DFT results

CrMnAs (space group P4/nmm) by r2SCAN meta-GGA => number of electrons in occupied 4p states per As atom 4.2, normalized first moment of the occupied As 4p projected density of states about E_F -4.40 eV
H2RbS2Tl (space group I4/m, tetragonal) by r2SCAN meta-GGA => computed smallest same-k valence-to-conduction gap with SOC 2.13 eV
Ba4PNI2 (space group P2/m) by r²SCAN+rVV10 => hole effective mass along b 2.2 mₑ, m_h at 8° to [100] 5.5 mₑ, valence-band hole effective mass at an angle of 8° to the reciprocal axis c* 21 mₑ
Ca7Mn5O24SrTi3 (space group Cm, monoclinic) by r²SCAN+U shifted to the HSE06 gap => long-wavelength limit of the optical refractive index n_∞ 2.44, optical dielectric constant 5.96, n at 589 nm 2.69, Δn(λ → ∞) 0.020, double refraction for 589 nm light 0.038, direct absorption edge (α = 1 μm⁻¹) 2.42 eV
Cu3NaS4Ti (space group P-43m, cubic) by r2SCAN meta-GGA => effective mass of electrons 1.70 mₑ
Ga4Hf3 (space group Cmcm, orthorhombic) by r2SCAN meta-GGA => reflectance at 450 nm 44 %, reflectance at 550 nm 50 %, reflectance at 633 nm 50 %, reflectance at 650 nm 50 %
In8La2Rh (space group P4/mmm, tetragonal) by r2SCAN meta-GGA => reflectance at 450 nm 60 %, reflectance at 550 nm 68 %, reflectance at 633 nm 67 %, reflectance at 650 nm 66 %
CoN2Sr2 (space group C2/m, monoclinic) by r2SCAN meta-GGA => band gap pressure coefficient -19.5 meV/GPa, computed volumetric deformation potential of the energy gap 1.14 eV, computed direct band gap deformation potential ∂E_g,dir/∂ln V 0.65 eV, log-log slope of magnetic moment versus volume 0.52, hydrostatic bulk modulus 58.6 GPa
CrMn2Ir (space group P4/mmm) by r2SCAN meta-GGA => average interband ε₂ between 800 and 2500 nm 24
KHg2InSe4 (space group I222) by r²SCAN+rVV10 => splitting of the top two valence bands 0.09 eV
CoCrMn2 (space group P4/mmm, tetragonal) by r2SCAN meta-GGA => small-sphere absorption in water over the 400–700 nm range 9.5 μm²/μm³, small-sphere absorption in water over the 700–1350 nm range 3.9 μm²/μm³
AuPb2 (space group I4/mcm, tetragonal) by r2SCAN meta-GGA (remark: metallic, and in good metals electrons carry most of the heat) => Pugh's ratio B/G 5.44, longitudinal sound velocity 2.47 km/s, speed of sound (transverse waves) 0.95 km/s, average sound velocity 1.08 km/s, Debye temp. 108 K, minimum lattice thermal conductivity 0.28 W m-1 K-1
La2PdZn4Si3 (space group P-4m2) by r2SCAN meta-GGA => ħω_p 3.36 eV, root-mean-square Fermi velocity 4.71 ×10⁵ m/s, resistivity–mean free path product (ρλ) 22.9 ×10⁻¹⁶ Ω m², lowest Drude plasma frequency 2.11 eV, max. plasma freq. 3.84 eV, ρ_0λ along the best axis 18.4 ×10⁻¹⁶ Ω m²
Ge2HfO6 (space group C2/c, monoclinic) by r2SCAN meta-GGA => band gap pressure coefficient 39.4 meV/GPa, computed volumetric deformation potential of the energy gap -3.53 eV, computed direct band gap deformation potential ∂E_g,dir/∂ln V -4.55 eV, hydrostatic bulk modulus 89.6 GPa
Ni2Se3V (space group P2_1/m, monoclinic) by r²SCAN+rVV10 => ⟨V_Bader⟩(Ni) 11.8 Å^3, ⟨V_Bader⟩(V) 9.8 Å^3, ⟨V_Bader⟩(Se) 25.4 Å^3
CoHfRuSc (space group P4mm, tetragonal) by r2SCAN meta-GGA => formation energy -0.58 eV atom⁻¹
Zr2NiAl (space group P-1) by r2SCAN meta-GGA => number of electrons in occupied 4d states per Zr atom 3.1, normalized first moment of the occupied Zr 4d projected density of states about E_F -1.81 eV, number of electrons in occupied 3d states per Ni atom 8.8, normalized first moment of the occupied Ni 3d projected density of states about E_F -2.45 eV, number of electrons in occupied 3p states per Al atom 2.4, normalized first moment of the occupied Al 3p projected density of states about E_F -2.53 eV
AgSnTe2 (space group R-3m, rhombohedral) by r²SCAN+rVV10 => minimum Ag–Te interatomic distance 2.96 angstrom, minimum Sn–Te interatomic distance 3.06 angstrom
Cl4OTlW (space group C2/m, monoclinic) by r²SCAN+U+rVV10 => in-plane electron effective mass 1.1 mₑ, electron DOS effective mass 4.9 mₑ, effective density of states at the conduction band edge at room temperature 2.7e+20 cm^-3, spacing of the two lowest conduction bands in the spin channel of the CBM 0.01 eV, m_h 1.9 mₑ, hole effective mass parallel to the layers 1.8 mₑ
PuIr4B4 (space group P42/n) by r2SCAN meta-GGA => formation energy -0.57 eV atom⁻¹
MgZn2S3 (space group Cmc21) by GW (G0W0 from r²SCAN) => computed E_g (direct) 4.33 eV, Z factor at the valence band edge 0.78, spectral weight of the quasiparticle peak at the CBM 0.82, computed electronic band gap E_g with SOC included 4.32 eV, computed smallest same-k valence-to-conduction gap with SOC 4.32 eV
Lu3O7Sb (space group P-1, triclinic) by r2SCAN meta-GGA => computed band gap E_g 3.55 eV
NdPPd (space group P6_3/mmc, hexagonal) by r2SCAN meta-GGA => small-sphere absorption in water over the 400–700 nm range 15 μm²/μm³, small-sphere absorption in water over the 700–1350 nm range 3.2 μm²/μm³
MgN4TaZr2 (space group P2/m, monoclinic) by r2SCAN meta-GGA => Zr 4d projected DOS at the Fermi level (states/eV per Zr atom) 0.50, Ta 5d projected DOS at the Fermi level (states/eV per Ta atom) 0.59, N 2p projected DOS at the Fermi level (states/eV per N atom) 0.10